Cl on O's site in amorphous Ga-Zn oxide (Ga:Zn = 1:1), at an O site originally bonded to Ga at 1.83 Å, Ga at 1.84 Å, Zn at 1.98 Å by HISS (remark: a learned potential made the glass; not checked against measurements; one site in one model; includes a lasting rearrangement of the glass) => Fermi level, counted upwards from the conduction band minimum, at which the ion takes two electrons and parts into a neutral O vacancy and a distant ion (charge +1) -0.35 eV
Ge-Ge bond oxidation of Ge(GeH₃)₂(OH)-GeH₃ (germanium cluster model) by H₂O₂ with HF in aqueous solution, 3 further explicit waters, etchant at 1 mol/L, its parts already together, multistep oxidation by B3LYP-D4/C-PCM (remark: this method missed its lab check; ωB97M-V's barriers for Ge and SiGe are far above those from measured etch rates) => Gibbs energy rise at 25 °C (between the two points that set ωB97M-V's barrier) 112.6 kJ/mol
ClF₃ adsorbed on Si(111)-(1×1)-Cl with monolayer Cl termination of the top Si atoms, coverage 0.87 per nm², intact by rev-vdW-DF2//r2SCAN+rVV10 (remark: not checked against measurements; at best metastable, as a reacted form is lower in r2SCAN+rVV10) => adsorption energy (negative if bound) -0.20 eV
Al₂Pt (Fm3̄m), vacancy-assisted Ga migration, on Al's site, paired with a vacancy of Al, rich limits set by the pure elements or spontaneous vacancies, ignoring other compounds by PBEsol on r2SCAN geometries (remark: the same calculation in r2SCAN missed its lab check; diffusion in real samples may be far faster) => activation energy of diffusion with equilibrium vacancies (Pt-rich) 2.10 eV, activation energy of diffusion with equilibrium vacancies (Al-rich) 3.40 eV
bare Rh(111), surface Rh atom (bonded to 9 Rh, and to O of the adsorbate; 0.1 Å above the adsorbate-free surface's top heavy atom; one of 3 alike) beside intact adsorbed Ti(OMe)4, coverage 1.01 per nm² by RPBE ΔSCF on r2SCAN+rVV10 geometries (remark: its lab check passed, but had no case like this) => core-level Rh 3d5/2 binding energy (from the Fermi level, calibrated to one measured line) 307.10 eV, core-level Rh 3d5/2 binding-energy shift (relative to the substrate's own line) -0.12 eV
thermal ALD of Mo on Mo(111) from Mo(N(CH3)2)4, then B2H6, doses: 10 Pa for 2 s then 100 Pa for 10 s, with 5 s purges by a mean-field microkinetic model on r2SCAN+rVV10//rev-vdW-DF2 (worse than guessing on published processes) (remark: this model missed its lab check; the model has no sink for the precursor's carbon, so any that stays limits growth; saturation is unsure, as dense layers rebuild the surface; no growth of Mo, with solid BN favoured; that may be false, as this functional puts deposition too far uphill) => net Mo growth per cycle (100 °C) 0.00 atoms/nm²
theta-Al₂O₃, N substitutional on O adjacent to a vacancy on the O sublattice, in the lowest form on its migration path by HSE06 (remark: a rival form or path lies close; not checked against measurements) => lowest principal value of the elastic dipole (positive if it expands the crystal) (charge -1, Fermi level at the valence band top) -2.1 eV, middle principal value of the elastic dipole (positive if it expands the crystal) (charge -1, Fermi level at the valence band top) 2.0 eV, highest principal value of the elastic dipole (positive if it expands the crystal) (charge -1, Fermi level at the valence band top) 5.3 eV
bixbyite In₂O₃ (Ia3̄), Sn substitutional on In adjacent to a Zn substitutional on In, charge +1, spin 1/2, on the In site with 6 O at a mean 2.19 Å and the In site with 6 O at a mean 2.19 Å, about C1 symmetry, nucleus: In with 6 O at 2.12 to 2.26 Å, 2.26 Å from the atom with the most spin by DD-PBE0 on HSE06 geometries (remark: a lower, rearranged state exists; the isotropic part lacks core polarization) => isotropic ¹¹⁵In hyperfine coupling a -58.4 MHz, axial ¹¹⁵In hyperfine coupling b (A∥ = a + 2b) -2.25 MHz
aqueous Ge-Si scission with NH₂O⁻ as the etching species (GeH(SiH₃)(OH)-SiH₃ cluster for SiGe), 3 further explicit waters, etchant at 1 mol/L, an alternative to the lowest path found, associative path by PBE0-D3(BJ)/SMD//B3LYP-D4 (remark: this method missed its lab check; rough, as a constrained structure stands in for a saddle; ωB97M-V's barriers for Ge and SiGe are far above those from measured etch rates) => Gibbs energy barrier at 25 °C (largest rise from the reactants or any minimum reached first) 90.9 kJ/mol
fourth transition state in the aqueous oxidation of the Ge-Si bond of GeH3-SiH3 (a cluster model of SiGe) by H2O2 with F⁻, 3 further explicit waters, etchant at 1 mol/L, its parts already together, multistep oxidation; at this point: Ge-O forms and O-O breaks by ωB97M-V/SMD//B3LYP-D4 => intrinsic atomic orbital charge on the central Ge -0.30 e, intrinsic atomic orbital charge on the leaving Si 1.07 e, Ge-O Wiberg bond order (forming bond) 0.19
alpha-quartz O₂Si (P3₂21), B substitutional on Si adjacent to a Na interstitial defect, charge +1, spin 1/2, about C1 symmetry, nucleus: Si with 4 O at 1.59 to 1.67 Å, 1.67 Å from the atom with the most spin by r2SCAN on HSE06 geometries (remark: not fully relaxed; the isotropic part lacks core polarization) => isotropic ²⁹Si hyperfine coupling a 36.5 MHz, axial ²⁹Si hyperfine coupling b (A∥ = a + 2b) -0.60 MHz
grain boundary diffusion of O along the Σ7 (321)[1̄11] symmetric tilt boundary in fcc Cu by PBEsol (remark: the same calculation in r2SCAN missed its lab check) => energy of the substitutional O above the most stable state of O there 0.10 eV, energy of the interstitial O above the most stable state of O there 0.00 eV